Simulation summary

Crystal & Space group & Functional & Remark & Mixing energy relative to InGa$_3$As$_2$P$_2$ and InAl$_3$As$_2$P$_2$ in the Pmm2 structure [meV/atom] \\
\hline
ordered In$_{0.25}$Al$_{0.25}$Ga$_{0.5}$As$_{0.5}$P$_{0.5}$ & Pm & r²SCAN & - & 0.506 \\
InAl2GaAs2P2 & Pmm2 & r2SCAN0 & doubtful: it includes the strain energy of another functional's geometry & -0.838 \\